First-principles data

[r²SCAN+U] K2LiMnO4 (space group C2/m): frequency of the highest phonon mode = 873 cm^-1, maximum longitudinal phonon frequency at the Gamma point = 870 cm^-1, average phonon frequency ⟨ω⟩ = 324 cm^-1, equivalent Debye temperature for the first phonon frequency moment = 622 K, largest phonon band gap = 239 cm^-1, zero-point energy (ZPE) = 60.3 meV/atom
[r²SCAN] La₃ONS₂ (space group #12): frequency of the highest phonon mode = 599 cm^-1, maximum longitudinal phonon frequency at the Gamma point = 598 cm^-1, average phonon frequency ⟨ω⟩ = 219 cm^-1, equivalent Debye temperature for the first phonon frequency moment = 420 K, largest phonon band gap = 7 cm^-1, zero-point energy (ZPE) = 40.7 meV/atom
[r²SCAN] Sc₆MoO₁₂ (space group #148): frequency of the highest phonon mode = 808 cm^-1, average phonon frequency ⟨ω⟩ = 374 cm^-1, equivalent Debye temperature for the first phonon frequency moment = 717 K, largest phonon band gap = 34 cm^-1, zero-point energy (ZPE) = 69.6 meV/atom, specific heat at constant volume at 298 K = 0.640 J/(g K)
[r²SCAN+rVV10] CsAuSe (space group #63): frequency of the highest phonon mode = 240 cm^-1, maximum longitudinal phonon frequency at the Gamma point = 240 cm^-1
[r²SCAN+U] AgMnVO4 (space group Pnma): frequency of the highest phonon mode = 882 cm^-1, maximum longitudinal phonon frequency at the Gamma point = 882 cm^-1, average phonon frequency ⟨ω⟩ = 324 cm^-1, equivalent Debye temperature for the first phonon frequency moment = 622 K, largest phonon band gap = 244 cm^-1, zero-point energy (ZPE) = 60.3 meV/atom
[r²SCAN] Na8Cu5O10 (space group Cm): frequency of the highest phonon mode = 660 cm^-1, maximum longitudinal phonon frequency at the Gamma point = 652 cm^-1, average phonon frequency ⟨ω⟩ = 294 cm^-1, equivalent Debye temperature for the first phonon frequency moment = 565 K, largest phonon band gap = 6 cm^-1, zero-point energy (ZPE) = 54.8 meV/atom
[r²SCAN+rVV10] Ag₂HgGeTe₄ (space group #82) (remark: may be too low, without LO-TO splitting): frequency of the highest phonon mode = 221 cm^-1
[r²SCAN+rVV10] NaCl-type calcium monoselenide: frequency of the highest phonon mode = 269 cm^-1, maximum longitudinal phonon frequency at the Gamma point = 269 cm^-1, average phonon frequency ⟨ω⟩ = 155 cm^-1, equivalent Debye temperature for the first phonon frequency moment = 297 K, largest phonon band gap = 0 cm^-1, zero-point energy (ZPE) = 28.8 meV/atom; vs experiment: zone-centre LO phonon = 220 cm⁻¹
[r²SCAN+U] orthorhombic terbium cobaltate: frequency of the highest phonon mode = 691 cm^-1, maximum longitudinal phonon frequency at the Gamma point = 691 cm^-1, average phonon frequency ⟨ω⟩ = 375 cm^-1, equivalent Debye temperature for the first phonon frequency moment = 720 K, largest phonon band gap = 47 cm^-1, zero-point energy (ZPE) = 69.8 meV/atom
[r²SCAN+U] TiVO₄ (space group #8): frequency of the highest phonon mode = 893 cm^-1, maximum longitudinal phonon frequency at the Gamma point = 863 cm^-1, average phonon frequency ⟨ω⟩ = 400 cm^-1, equivalent Debye temperature for the first phonon frequency moment = 768 K, largest phonon band gap = 0 cm^-1, zero-point energy (ZPE) = 74.4 meV/atom
[r²SCAN+rVV10] Te (tellurium) (space group #148): frequency of the highest phonon mode = 160 cm^-1, average phonon frequency ⟨ω⟩ = 87 cm^-1, equivalent Debye temperature for the first phonon frequency moment = 168 K, largest phonon band gap = 9 cm^-1, zero-point energy (ZPE) = 16.3 meV/atom, specific heat at constant volume at 298 K = 0.192 J/(g K); vs experiment: Te (P3121): Debye temperature = 153 K (low temperature limit)
[r²SCAN] AlGeO₃ (space group #162): frequency of the highest phonon mode = 855 cm^-1, maximum longitudinal phonon frequency at the Gamma point = 855 cm^-1, average phonon frequency ⟨ω⟩ = 455 cm^-1, equivalent Debye temperature for the first phonon frequency moment = 874 K, largest phonon band gap = 57 cm^-1, zero-point energy (ZPE) = 84.7 meV/atom
[r²SCAN] La3CuSiS7 (space group P63): frequency of the highest phonon mode = 561 cm^-1, maximum longitudinal phonon frequency at the Gamma point = 560 cm^-1, average phonon frequency ⟨ω⟩ = 212 cm^-1, equivalent Debye temperature for the first phonon frequency moment = 408 K, largest phonon band gap = 96 cm^-1, zero-point energy (ZPE) = 39.5 meV/atom
[r²SCAN] TbPS (space group #62): frequency of the highest phonon mode = 425 cm^-1, average phonon frequency ⟨ω⟩ = 213 cm^-1, equivalent Debye temperature for the first phonon frequency moment = 409 K, largest phonon band gap = 41 cm^-1, zero-point energy (ZPE) = 39.7 meV/atom, specific heat at constant volume at 298 K = 0.304 J/(g K)
[r²SCAN+rVV10] RbPSe₂S (space group #71): frequency of the highest phonon mode = 538 cm^-1, maximum longitudinal phonon frequency at the Gamma point = 538 cm^-1, average phonon frequency ⟨ω⟩ = 185 cm^-1, equivalent Debye temperature for the first phonon frequency moment = 355 K, largest phonon band gap = 88 cm^-1, zero-point energy (ZPE) = 34.5 meV/atom
[r²SCAN+U+rVV10] In2Cr2F7 (space group Cmmm) (remark: has imaginary modes; may be too low, without LO-TO splitting): frequency of the highest phonon mode = 415 cm^-1
[r²SCAN+U] Ti₂VO₄ (space group #43): frequency of the highest phonon mode = 705 cm^-1, maximum longitudinal phonon frequency at the Gamma point = 705 cm^-1, average phonon frequency ⟨ω⟩ = 365 cm^-1, equivalent Debye temperature for the first phonon frequency moment = 701 K, largest phonon band gap = 0 cm^-1, zero-point energy (ZPE) = 67.9 meV/atom
[r²SCAN] PtAlO₄ (space group #109) (remark: may be too low, without LO-TO splitting): frequency of the highest phonon mode = 783 cm^-1
[r²SCAN] HfF4 (space group C2/c): frequency of the highest phonon mode = 688 cm^-1, maximum longitudinal phonon frequency at the Gamma point = 688 cm^-1, average phonon frequency ⟨ω⟩ = 298 cm^-1, equivalent Debye temperature for the first phonon frequency moment = 571 K, largest phonon band gap = 72 cm^-1, zero-point energy (ZPE) = 55.3 meV/atom
[r²SCAN] Y₃Sc₂Ga₃O₁₂ (yttrium scandium gallium garnet) (space group #230): frequency of the highest phonon mode = 739 cm^-1, average phonon frequency ⟨ω⟩ = 362 cm^-1, equivalent Debye temperature for the first phonon frequency moment = 694 K, largest phonon band gap = 0 cm^-1, zero-point energy (ZPE) = 67.2 meV/atom, specific heat at constant volume at 298 K = 0.503 J/(g K)
[r²SCAN] Na₂CN₂ (sodium carbodiimide) (space group #12): frequency of the highest phonon mode = 2152 cm^-1, maximum longitudinal phonon frequency at the Gamma point = 2152 cm^-1, average phonon frequency ⟨ω⟩ = 459 cm^-1, equivalent Debye temperature for the first phonon frequency moment = 881 K, largest phonon band gap = 700 cm^-1, zero-point energy (ZPE) = 85.4 meV/atom
[r²SCAN+U] Mn(AsF₆)₂ (manganese(II) hexafluoroarsenate) (space group #122): frequency of the highest phonon mode = 775 cm^-1, maximum longitudinal phonon frequency at the Gamma point = 775 cm^-1, average phonon frequency ⟨ω⟩ = 338 cm^-1, equivalent Debye temperature for the first phonon frequency moment = 649 K, largest phonon band gap = 94 cm^-1, zero-point energy (ZPE) = 62.9 meV/atom
[r²SCAN+U] Mg₂NiO₃ (space group #12): frequency of the highest phonon mode = 673 cm^-1, maximum longitudinal phonon frequency at the Gamma point = 666 cm^-1, average phonon frequency ⟨ω⟩ = 377 cm^-1, equivalent Debye temperature for the first phonon frequency moment = 723 K, largest phonon band gap = 0 cm^-1, zero-point energy (ZPE) = 70.1 meV/atom
[r²SCAN] RbVO₂(IO₃)₂ (space group #2): frequency of the highest phonon mode = 983 cm^-1, maximum longitudinal phonon frequency at the Gamma point = 983 cm^-1, average phonon frequency ⟨ω⟩ = 348 cm^-1, equivalent Debye temperature for the first phonon frequency moment = 668 K, largest phonon band gap = 86 cm^-1, zero-point energy (ZPE) = 64.8 meV/atom